BiCuSn (space group P63mc) by HSE (remark: without LO-TO splitting) -> highest Γ-point phonon frequency 163 1/cm
Au2CaGa3 (space group P6/mmm) by GGA-PBEsol (remark: without LO-TO splitting) -> highest Γ-point phonon frequency 238 1/cm
PSc4Se3 (space group Pm-3m), +1% biaxial strain in the (111) plane by PET-OMAD-S (machine-learned potential) (remark: without LO-TO splitting) -> highest Γ-point phonon frequency 290 1/cm
HfS3SnTe (space group P3m1) by rVV10 (remark: without LO-TO splitting) -> highest Γ-point phonon frequency 302 1/cm
AsK2PSr2 (space group P-4m2) by r²SCAN (remark: without LO-TO splitting) -> highest Γ-point phonon frequency 201 1/cm
InCdGaF6 (space group P312), +3.6% biaxial strain in the (0001) plane, other dimensions held by GGA-PBEsol (remark: without LO-TO splitting) -> highest Γ-point phonon frequency 466 1/cm
InGa4P3As2 (space group R3m), +1.5% uniaxial strain along [11-20] by SevenNet-0+D3(BJ) (machine-learned potential) (remark: without LO-TO splitting) -> highest Γ-point phonon frequency 356 1/cm
LiScTe2 (space group P-3m1) by GAM (remark: without LO-TO splitting) -> highest Γ-point phonon frequency 272 1/cm
SnTe (space group Pnma) by GGA-PBEsol (remark: without LO-TO splitting) -> highest Γ-point phonon frequency 136 1/cm
Cl4SW (space group P-1) by PET-MAD-S 1.6+D3(BJ) (machine-learned potential) (remark: without LO-TO splitting) -> highest Γ-point phonon frequency 570 1/cm
CsCu2O4Rb3 (space group Amm2) by SevenNet-l3i5 (machine-learned potential) (remark: without LO-TO splitting) -> highest Γ-point phonon frequency 776 1/cm
AgBaBiMg (space group F-43m) by GGA-PBEsol (remark: without LO-TO splitting) -> highest Γ-point phonon frequency 128 1/cm